{"compound": "interstitial H in amorphous In-Ga-Zn oxide (In:Ga:Zn = 3:1:2)", "system": "168-atom sample no. 4", "method": "HSE06 (relaxed in HSE06)", "remark": "a learned potential made the glass; the activation energy is too high, to judge by measurements", "macroscopic migration barrier, highest saddle on the easiest long-range path minus deepest-site energy, q = +1 [eV]": 1.24}
{"compound": "β-Ga2O3", "system": "arsenic incorporated on the oxygen sublattice, O site with Ga coordination number 4 and average bond distance 2.01 Å, supercell moment 0 μB for charge +3, 1 μB for charge +2, metastable atomic arrangement for charge +2", "method": "HISS", "remark": "it has rearranged away from the named sites; one charge is never the lowest (negative U); the host also self-traps holes; such values missed their lab check", "spectral width of the emission at T = 0 K (h⁺ capture, initial q = +2) [eV]": 0.64}
{"compound": "reaction Al(CH3)2(Cp)* → Al(CH3)(Cp)* + CH3* on Al/Sc-terminated Al3Sc(111)", "method": "optB88-vdW//rev-vdW-DF2", "remark": "this method puts whole depositions too far uphill", "surface reaction energy ΔE, each adsorbate in its own cell [eV]": -0.02}
{"compound": "substitutional Hf on an Ga site near the amorphous Al2O3/amorphous InGaZnO4 interface", "system": "3.8 angstroms inside the InGaZnO4 (amorphous) from interface 1", "method": "TASK", "remark": "one site in one model; shallow levels aren't counted; includes a wider rearrangement of the stack", "lowest-formation-energy charge state across the whole amorphous InGaZnO4 band gap [e]": 1}